Calculated properties

Task: estimate the r2SCAN result for interstitial O near the Al<sub>2</sub>O<sub>3</sub>–In<sub>0.5</sub>Ga<sub>0.5</sub>As(001) interface (As-terminated In<sub>0.5</sub>Ga<sub>0.5</sub>As) (2.9 Å into the amorphous Al2O3 from interface 1, the upper As-terminated (001) face of In0.5Ga0.5As against Al2O3, bonded to 3 Al at charge -2) (remark: one site in one model; shallow levels aren't counted; includes a wider rearrangement of the stack; the defect moves or rebonds away from this site).
Answer: stable charge across the gap of In0.5Ga0.5As -2 e